First-principles data

r2SCAN meta-GGA predicts that tetragonal CsGdOs<sub>4</sub>Si<sub>4</sub> [P4/mmm, No. 123] (remark: the magnetic order is undecided) has a largest site-resolved magnetic moment of 7.05 Bohr magnetons, a J<sub>s</sub> of 0.00 T, an absolute value of the spin polarization at E<sub>F</sub> of 0.00 % and an energy of the lowest non-ferromagnetic order relative to the ferromagnetic state of -3 meV per magnetic atom.

r2SCAN+rVV10 predicts that Er6IrI10 (erbium iridium iodide) [P-1, triclinic] (remark: 4f moments left out; the magnetic order is undecided) has a largest site-resolved magnetic moment of 0.05 Bohr magnetons and a J<sub>s</sub> of 0.02 T.

r2SCAN meta-GGA gives hexagonal Ti<sub>5</sub>Ga<sub>3</sub> [P6<sub>3</sub>/mcm, No. 193] a largest site-resolved magnetic moment of 0.47 Bohr magnetons, a J<sub>s</sub> of 0.16 T, an absolute value of the spin polarization at E<sub>F</sub> of 44 % and an energy of the lowest non-ferromagnetic order relative to the ferromagnetic state of 8 meV per magnetic atom.

r2SCAN meta-GGA predicts that monoclinic Mn<sub>5</sub>Sc<sub>3</sub>Ti<sub>4</sub>O<sub>16</sub> [P2, No. 3] has a largest site-resolved magnetic moment of 4.10 Bohr magnetons, a J<sub>s</sub> of 0.43 T and an energy of the lowest non-ferromagnetic order relative to the ferromagnetic state of -42 meV per magnetic atom.

r2SCAN meta-GGA gives Ni2PtIrO8 [Cmmm] a largest site-resolved magnetic moment of 1.45 Bohr magnetons, a J<sub>s</sub> of 0.00 T, an absolute value of the spin polarization at E<sub>F</sub> of 0.00 % and an energy of the lowest non-ferromagnetic order relative to the ferromagnetic state of -20 meV per magnetic atom.

r2SCAN meta-GGA predicts that triclinic Ba<sub>15</sub>GdMgSc<sub>15</sub>O<sub>40</sub> [P1, No. 1] (remark: the magnetic order is undecided) has a largest site-resolved magnetic moment of 6.86 Bohr magnetons, a J<sub>s</sub> of 0.07 T and an energy of the lowest non-ferromagnetic order relative to the ferromagnetic state of 0.0 meV per magnetic atom.

r2SCAN meta-GGA predicts that Ba3IrO6 [R-3c] has a largest site-resolved magnetic moment of 1.14 Bohr magnetons, a J<sub>s</sub> of 0.00 T and an energy of the lowest non-ferromagnetic order relative to the ferromagnetic state of -23 meV per magnetic atom.

HSE06 hybrid DFT gives monoclinic KCu<sub>9</sub>MgMnSb<sub>4</sub>S<sub>13</sub> [C2, No. 5] (remark: the magnetic order is undecided) a largest site-resolved magnetic moment of 4.26 Bohr magnetons, a J<sub>s</sub> of 0.10 T and an energy of the lowest non-ferromagnetic order relative to the ferromagnetic state of -0.1 meV per magnetic atom.

r2SCAN meta-GGA gives VMo2CrAl6Si2 [P1] a largest site-resolved magnetic moment of 2.77 Bohr magnetons, a J<sub>s</sub> of 0.00 T and an absolute value of the spin polarization at E<sub>F</sub> of 0.00 %.

r2SCAN meta-GGA predicts that tetragonal CoPdPt<sub>2</sub> [P4/mmm, No. 123] has a largest site-resolved magnetic moment of 2.34 Bohr magnetons, a J<sub>s</sub> of 0.00 T, an absolute value of the spin polarization at E<sub>F</sub> of 0.00 % and an energy of the lowest non-ferromagnetic order relative to the ferromagnetic state of -16 meV per magnetic atom.

r2SCAN meta-GGA predicts that tetragonal Li<sub>8</sub>MgNi [P4mm, No. 99] (remark: the magnetic order is undecided) has a largest site-resolved magnetic moment of 0.18 Bohr magnetons, a J<sub>s</sub> of 0.00 T, an absolute value of the spin polarization at E<sub>F</sub> of 1 % and an energy of the lowest non-ferromagnetic order relative to the ferromagnetic state of 1.6 meV per magnetic atom.

HSE06 hybrid DFT gives monoclinic CuCdGeO<sub>4</sub> [P2<sub>1</sub>/c, No. 14] (remark: the magnetic order is undecided) a largest site-resolved magnetic moment of 0.76 Bohr magnetons, a J<sub>s</sub> of 0.00 T and an energy of the lowest non-ferromagnetic order relative to the ferromagnetic state of 0.0 meV per magnetic atom.

r2SCANh gives cubic La<sub>2</sub>Ir<sub>2</sub>O<sub>7</sub> [Fd-3m, No. 227] (remark: the magnetic order is undecided) a largest site-resolved magnetic moment of 0.58 Bohr magnetons and a J<sub>s</sub> of 0.00 T.

r2SCAN meta-GGA predicts that Sr6Cr2Ge3MoO18 [P-3m1] has a largest site-resolved magnetic moment of 2.24 Bohr magnetons, a J<sub>s</sub> of 0.00 T and an energy of the lowest non-ferromagnetic order relative to the ferromagnetic state of -39 meV per magnetic atom.

r2SCAN+rVV10 gives CsSr6N12 [I4/mmm] a largest site-resolved magnetic moment of 0.26 Bohr magnetons, a J<sub>s</sub> of 0.00 T and an absolute value of the spin polarization at E<sub>F</sub> of 0.00 %.

r2SCAN+rVV10 predicts that Sr3GeO [R-3] (remark: the magnetic order is undecided) has a largest site-resolved magnetic moment of 0.12 Bohr magnetons, a J<sub>s</sub> of 0.00 T and an absolute value of the spin polarization at E<sub>F</sub> of 97 %.